First-principles data

At the ωB97M-V/SMD//B3LYP-D4 level, the conversion of HF and Ga(OH)₂(AsH₂)(H₂O) to AsH₃ and GaF(OH)₂(H₂O) in an aqueous medium (non-ionized species at 1 mol·L⁻¹ in pure water, solvent not modeled explicitly) (remark: checked against only a few measurements; the continuum hydrates HF too weakly) shows a G(products) − G(reactants) at 25 °C of -44.9 kJ/mol and an electronic energy of reaction of -36.1 kJ/mol. According to RPBE molecular dynamics, one impact of a neutral 25 eV H atom on bare Si(100), with buckled dimers (p(2×2)) (incident along the normal, aimed at a point 0.1 Å from the highest Si atom, on a line that passes 0.10 Å from Si at the top and 1.82 Å from Si 1.4 Å below the top, slab at 0 K) (remark: not checked against measurements; the pseudopotentials make the closest collision's repulsion too low; one trajectory, not a mean) has a maximum depth d_max of H below the topmost host atom (negative above it) of -0.64 Å and a greatest recoil energy of any of the slab's atoms of 3.65 eV. At the PBEsol + Kubo-Greenwood level, randomly placed interstitial N atoms in WSi2 (space group I4/mmm) (3.2 per 100 lattice sites, atoms at rest, averaged over directions) (remark: not checked against measurements; over 15% unsure, as the sampled cells differ; the extrapolation to zero broadening is over 20% unsure; the cells have too few levels near the Fermi level for a sure extrapolation; the host has few or slow carriers, so it may be off severalfold) shows a residual electrical resistivity of 227 μΩ cm and a residual resistivity per unit defect concentration of 72 μΩ cm per % of sites. At the PBE0-D3(BJ)/SMD//B3LYP-D4 level, the In-Sb bond-breaking step in wet etching of InSb (modeled by the In(OH)₂(H₂O)-SbH₂ cluster) by liquid water (hydrolysis in pure water, 3 additional explicit water molecules) (remark: this method missed its lab check; includes the metal's uptake of water; the metal may hold too few waters) shows a G_rel of the reactant complex (RC) at 25 °C, with the infinitely separated reactants set to zero of -13.3 kJ/mol, a Gibbs energy of the first transition state relative to the separated reactants (2 H transfers, 25 °C) of 110.0 kJ/mol, a free-energy change at 25 °C from the separated reactants to the intermediate with the bond unbroken and no new group besides water on the metal of 66.2 kJ/mol and a ΔG(separated reactants → product complex) at 25 °C of 68.5 kJ/mol. At the HSE06 level, manganese substituting for copper in cuprite (Cu₂O) (remark: this method missed its lab check on levels) shows a 300 K emission peak width (FWHM) for capture of a VBM hole by the 0 charge state of 0.19 eV. According to r2SCAN+rVV10, Sn(NMe2)4 adsorbed on bare AlN(10-10) (coverage 0.59 per nm², intact) (remark: at best metastable, as a reacted form is lower in r2SCAN+rVV10) has a minimum Sn-N distance between adsorbate Sn and surface N of 2.12 Å, a minimum N-Al distance between adsorbate N and surface Al of 1.91 Å, a largest change in d(Sn–N) from the free to the adsorbed molecule of 0.343 Å, a largest change in d(C–N) from the free to the adsorbed molecule of 0.031 Å and a largest change in d(C–H) from the free to the adsorbed molecule of 0.010 Å. According to r2SCAN+rVV10, Cu/Nb(2 ML)/Ta(110) (single adatom, pseudomorphic film) (remark: the added element's arrangement is assumed) has a nearest-neighbor Nb distance at the lowest-energy site of 2.57 Å, a height above the topmost atom of the clean surface at the most stable adsorption site of 1.91 Å, a q_Bader at the most stable adsorption site of -0.47 e and an adatom local spin magnetic moment, magnitude, by Hirshfeld analysis at the energetically most favourable site of 0.00 μ_B. According to ωB97M-V//r2SCAN+rVV10, acetic acid adsorbed on amorphous SiO2 with 4.1 Si-CH3 per nm² (coverage 0.69 per nm², reacted: C3H7O2 (with CH3 from the surface, on Si)) (remark: not checked against measurements; one small patch, and a learned potential made the glass; other products may be lower) has an adsorption energy of the reacted state relative to the gas-phase molecule (negative if exothermic) of -1.17 eV.